DFT results

1. a-SiO₂ with an OH site density of 4.1 sites/nm², reaction O-H* + Si3H8 → O-SiH(SiH3)2* + H2, 1.45 nm² supercell, gas pressure 10 Pa: transition-state theory on rev-vdW-DF2//r2SCAN+rVV10 (remark: this method missed its lab check on sticking probabilities; one patch of a glass that a learned potential made; the slab has a lower form) log10 of the net rate per site in s⁻¹ at 150 °C, ignoring competing reactions -11.5, log10 of the net rate per site in s⁻¹ at 250 °C, ignoring competing reactions -9.6, log10 of the net rate per site in s⁻¹ at 350 °C, ignoring competing reactions -8.2, log10 of the net rate per site in s⁻¹ at 450 °C, ignoring competing reactions -7.2